Simulation summary

* OH-terminated α-cristobalite SiO2(101) bearing 4.9 single Si–OH groups per square nanometer, N atom (in a molecule with no bond to the surface; bonded to 2 H and C; accepting an H bond from O) of intact adsorbed ethylenediamine, coverage 0.61 per nm²: r2SCAN ΔSCF on r2SCAN+rVV10 geometries (remark: not checked against measurements) core-level N 1s binding-energy shift (relative to N bonded to 2 H and C in gaseous ethylenediamine, a mean over 2 such atoms) 1.11 eV, initial-state part of the N 1s shift (relative to N bonded to 2 H and C in gaseous ethylenediamine, a mean over 2 such atoms) 1.93 eV, final-state (screening) part of the N 1s shift (relative to N bonded to 2 H and C in gaseous ethylenediamine, a mean over 2 such atoms) -0.82 eV
* wurtzite GaN (space group P63mc), B on Ga's site next to interstitial Be, charge +1, spin 1/2, about Cs symmetry, nucleus: Ga with 4 N at 1.91 to 2.11 Å and 1 Be at 2.54 Å, 3.45 Å from the atom with the most spin, mean of 2 alike: HSE06 (remark: this charge is never the stable one; the isotropic part lacks core polarization) principal ⁶⁹Ga hyperfine value (smallest in size) 22.7 MHz, principal ⁶⁹Ga hyperfine value (middle in size) 23.6 MHz, principal ⁶⁹Ga hyperfine value (largest in size) 28.7 MHz